DFT results

compound & space group & theory & result \\
\hline
Pb4Sn3S7 & Imm2 & LDA & V/N 23.9 Å^3/atom \\
WAs & I4$_{1}$md & GGA-PBEsol & density of states within about 0.2 eV of the Fermi energy 0.632 states/eV per atom; ⟨v$_{F}$⟩ 4.094 10⁵ m/s \\